First-principles data

titanium at a Σ = 19 (331)[1-10] symmetrical tilt boundary in an fcc copper bicrystal, substitutional at a Cu site 3.5 Å from the GB plane, one solute per 1.11 nm² / r2SCAN meta-GGA (remark: this method missed its lab check) / dopant or impurity segregation energy, bulk Cu substitutional site as zero (negative if trapped): 0.07 eV